Computed values

The (010) surface plane of SrYCuS3 in P21/m (thickness t = 3.9 Å) was studied in HSE06 hybrid DFT, where its ionization energy equals 5.66 eV.
Within HSE06 hybrid DFT, an isolated sheet of ZrTeS4 is found to have an ionization energy of 6.45 eV.
The (11-20) surface plane of ordered In0.25Al0.75P0.25As0.75 in R3m (thickness t = 10.1 Å) was studied in HSE06 hybrid DFT, where its ionization energy equals 5.78 eV.
The (100) surface of Ag2AlBSe4 in I-4 (14.4 Å film) was studied in HSE06 hybrid DFT, where its ionization energy equals 6.13 eV.
Within r2SCAN meta-GGA, the point defect Se_Br (next to 1 Ca and 2 Pb) in a sheet of Ca2PbBr6 (substituted fraction x = 1/18) is found to have an ionization energy of 6.77 eV.
Within HSE06 hybrid DFT, a (001) film of RbNaMgO2 (about 9 Å thick (on the ordered crystal's own axes)) is found to have an ionization energy of 4.22 eV.
Within revTPSS, the (11-20) surface plane of LiBaBi in P63/mmc (thickness t = 5.0 Å) is found to have an ionization energy of 2.76 eV.
An isolated sheet of ordered SnTe0.25S1.75 was studied in HSE06 hybrid DFT (remark: doubtful), where its ionization energy equals 6.81 eV.